First-principles data

At the LAK on r²SCAN geometries level, an O atom (bonded to 2 Ga and 2 Zn; to 1 In, 2 Ga and 1 Zn without the defect; 3.67 Å from the defect) at interstitial H (charge +1; as a hydroxyl; nearest metals In at 2.6 Å, Zn at 2.6 Å, In at 2.6 Å, Ga at 2.7 Å and Zn at 2.9 Å) in a-InGaZnO₄ cooled at a rate of 3 × 10¹² K/s (remark: such values missed their lab check; a learned potential made the glass; includes a lasting rearrangement of the glass) shows a ¹⁷O C_Q of 3.49 MHz.